{"compound": "Ge3Mn2O8", "space_group": "C2/m", "method": "r2SCAN+U", "enthalpy of formation [eV per atom]": -2.0}
{"compound": "HgCdS2", "space_group": "Pna21", "method": "r2SCAN+rVV10", "enthalpy of formation [eV per atom]": -0.5}